| compound | symmetry | case | method | remark | formation energy [eV per atom] |
|---|---|---|---|---|---|
| Nb4MnCrB4 | P4/m | - | MACE-MPA-0 (machine-learned potential) | - | -0.67 |
| Pb₅SnS₅Se | P3m1 | - | GGA-PBEsol | - | -0.53 |
| Pt₅Co₂Sn | I4/mmm | - | HSE06 hybrid DFT | - | -0.52 |
| Ga₂TeSe₄ | C2/m | - | SCAN | doubtful: it includes the strain energy of another functional's geometry | -0.46 |
| Mg₂TaO₃ | P3̄m1 | - | r2SCAN meta-GGA | - | -2.54 |
| V3Pt | Pm-3m | - | r2SCAN meta-GGA | - | -0.27 |
| Hg₂Sn₂SeTe₃ | C2/m | - | GGA-PBEsol | - | -0.21 |
| CaIr₂In₂ | I4/mmm | started as I4/mmm | MACE-MPA-0 (machine-learned potential) | - | -0.29 |